Computed values

copper dialuminide (I4/mcm, tetragonal), free-standing (101) slab, 0.75 nm thick,, atomic layers: 12, termination: Al on Cu (both surfaces), as-cut outer layer spacing: 0.34 Å, adsorbate: H (ordered, top surface), coverage: 4.3 atoms/nm² by PBEsol on rescaled r2SCAN geometries (remark: this method missed its lab check on elements' work functions) → (Φ_top + Φ_bottom)/2 4.47 eV
adlayer of atomic Si on Si-terminated tetragonal WSi2(112), surface cell area 1.24 nm² by rev-vdW-DF2 (remark: at best metastable in rev-vdW-DF2) → Φ at 19.3 adsorbates per nm² 4.40 eV, Bader net charge per adsorbed species (mean) at 19.3/nm² 0.00 e